DFT results

zinc-blende GaP (space group F-43m), +2% uniaxial strain along [110] by PET-OMat-S (machine-learned potential) → lowest optical phonon at the zone centre (negative if imaginary) 336.4 cm⁻¹
GeNb3Si3Ta (space group Pm) by PET-MAD-S 1.6 (machine-learned potential) → bulk modulus 166 GPa
HfS2Se2Ti, nanosheet, +0.5% uniaxial strain along the shortest lattice vector by PW91 → calculated band gap 0.20 eV
SnGeBi4Te8, sheet, +1.5% uniaxial strain in its plane, at right angles to a shortest lattice vector by PBE → electron affinity 4.43 eV